Computed values

[ωB97M-V//r2SCAN+rVV10] amorphous HfO2 bearing 6.7 fluorine atoms per square nanometer, reaction Ru(dmbd)(CO)3 → Ru(dmbd)(CO)2* + CO (Ru(dmbd)(CO)3 = tricarbonyl(2,3-dimethylbutadiene)ruthenium), cell footprint 1.19 nm² (remark: not checked against measurements; one patch of a glass that a learned potential made; the slab has a lower form): ΔE_rxn (separated reactants → adsorbed products) = -0.43 eV, energy of the separated products relative to the separated reactants = 0.07 eV, energy cost of desorbing the volatile by-product = 0.50 eV